Calculated properties

| Formula | System | Functional | Energy of the HOMO with the atoms 0.45 Å apart [eV] | Energy of the HOMO with the atoms 0.5 Å apart [eV] | Energy of the HOMO with the atoms 0.6 Å apart [eV] | Energy of the HOMO with the atoms 0.7 Å apart [eV] | Energy of the HOMO with the atoms 0.8 Å apart [eV] | Energy of the HOMO with the atoms 0.9 Å apart [eV] |
|---|---|---|---|---|---|---|---|---|
| isolated neutral Os–Tl atom pair | most stable electronic state found | scalar-relativistic r2SCAN | -3.26 | -3.60 | -5.42 | -6.09 | -6.07 | -6.17 |